DFT results

At the DFT (r2SCAN) level, MgTa2Pd9 (P4/mmm, #123) shows a calculated band gap with spin-orbit coupling of 0.00 eV.
At the hybrid DFT (HSE06) level, Ge2AsTe6 (C2/c) shows a calculated band gap with spin-orbit coupling of 0.00 eV.
At the DFT (r2SCAN) level, Mg2Pt2Al (C2/c, #15) shows a calculated band gap with spin-orbit coupling of 0.00 eV.
According to hybrid DFT (HSE06), InSnSe (I4/mmm) has a calculated band gap with spin-orbit coupling of 0.00 eV.
According to DFT (r2SCAN), HgPtO2 (R-3m, #166) has a calculated band gap with spin-orbit coupling of 0.00 eV.
At the DFT (r2SCAN) level, TaPt6Ga (P4/mmm, #123) shows a calculated band gap with spin-orbit coupling of 0.00 eV.
According to hybrid DFT (HSE06), LaCoPdSb2 (P4/nmm, #129) has a calculated band gap with spin-orbit coupling of 0.00 eV.
At the DFT (r2SCAN) level, PdPt7Ge2Bi2 (I4/mmm, #139) shows a calculated band gap with spin-orbit coupling of 0.00 eV.
According to DFT (r2SCAN), CaAu10Zn2 (Fmmm, #69) has a calculated band gap with spin-orbit coupling of 0.00 eV.
At the DFT (r2SCAN) level, Na3GaSn3S8 (R-3m, #166) shows a calculated band gap with spin-orbit coupling of 0.00 eV.
According to r2SCAN+rVV10, Y8PtP3Te4 (R-3m, #166) has a calculated band gap with spin-orbit coupling of 0.00 eV.
At the hybrid DFT (HSE06) level, InGaRhS4 (Imma, #74) shows a calculated band gap with spin-orbit coupling of 0.00 eV.
At the DFT (r2SCAN) level, V4W3Rh (Pmmm, #47) shows a calculated band gap with spin-orbit coupling of 0.00 eV.
According to hybrid DFT (HSE06), GeSiTe3 (P-31m, #162) has a calculated band gap with spin-orbit coupling of 0.00 eV.
At the DFT (r2SCAN) level, ThRu4B4 (I41/acd, #142) shows a calculated band gap with spin-orbit coupling of 0.00 eV.
According to DFT (r2SCAN), CmTiO3Cl (C2/m, #12) has a calculated band gap with spin-orbit coupling of 2.39 eV.
At the DFT (r2SCAN) level, NiRhAuSn (F-43m, #216) shows a calculated band gap with spin-orbit coupling of 0.00 eV.
According to DFT (r2SCAN), Li4Mn3TaS8 (R-3m, #166) has a calculated band gap with spin-orbit coupling of 0.00 eV.
According to DFT (r2SCAN), TaMnPt2 (P4/mmm) has a calculated band gap with spin-orbit coupling of 0.00 eV.
At the DFT (r2SCAN) level, TaMn4Ni15 (P4/mmm, #123) shows a calculated band gap with spin-orbit coupling of 0.00 eV.
At the DFT (r2SCAN) level, Pt2TiAl (C2/m, #12) shows a calculated band gap with spin-orbit coupling of 0.00 eV.
According to DFT (r2SCAN), Hf4AuPN2 (P-6m2, #187) has a calculated band gap with spin-orbit coupling of 0.00 eV.
According to hybrid DFT (HSE06), ordered AgTe0.5Se0.5 (Cm, #8) has a calculated band gap with spin-orbit coupling of 0.00 eV.
At the hybrid DFT (HSE06) level, Ba2AuGaP (P21/m) shows a calculated band gap with spin-orbit coupling of 0.00 eV.
According to DFT (r2SCAN), Y2MgSnC (P4/mmm, #123) has a calculated band gap with spin-orbit coupling of 0.00 eV.
According to DFT (r2SCAN), Y3Ir2 (P-3m1, #164) has a calculated band gap with spin-orbit coupling of 0.00 eV. As measured, Y3Ir2 (I4/mcm) has a band gap of 0 eV (a metal, no gap).
At the hybrid DFT (HSE06) level, Na4Tl3CoO8 (R-3m, #166) shows a calculated band gap with spin-orbit coupling of 2.22 eV.
At the hybrid DFT (HSE06) level, Pd8In2Se (P4/mmm, #123) shows a calculated band gap with spin-orbit coupling of 0.00 eV.
At the r2SCAN+rVV10 level, PuBr3-type AmBr3 shows a calculated band gap with spin-orbit coupling of 0.00 eV.
According to r2SCAN+rVV10, NiZr2Te4 (Cm, #8) has a calculated band gap with spin-orbit coupling of 0.00 eV.
According to DFT (r2SCAN), Hf3PdC (Cmcm) has a calculated band gap with spin-orbit coupling of 0.00 eV.
At the hybrid DFT (HSE06) level, RbNaHg2Sb2 (P-3m1, #164) shows a calculated band gap with spin-orbit coupling of 0.00 eV.